Calculated properties

| Compound | Space group | Case | Functional | Result |
|---|---|---|---|---|
| Ag<sub>2</sub>CdSnS<sub>2</sub>Se<sub>2</sub> | Fmm2 | - | PBEsol | softest optical mode frequency at q = 0 (negative if unstable) 29.12 cm⁻¹ |
| Pb<sub>4</sub>SnSe<sub>2</sub>Te<sub>3</sub> | R3m | - | GFN1-xTB (tight binding) | softest optical mode frequency at q = 0 (negative if unstable) 10.70 cm⁻¹ |
| hexagonal HgO | - | +2.4% uniaxial strain along [0001] | r²SCAN+D3(BJ) | softest optical mode frequency at q = 0 (negative if unstable) 37.35 cm⁻¹ |
| YV<sub>2</sub>Al<sub>4</sub> | I4/mmm | - | PBEsol | softest optical mode frequency at q = 0 (negative if unstable) 141.5 cm⁻¹; phonon contribution to the basal-plane electrical resistivity at 300 K 30.61 micro-ohm cm; e-ph resistivity at 300 K (I ∥ c) 27.40 micro-ohm cm; e-ph coupling constant 0.305; electron mean free path at 300 K 6.231 nm |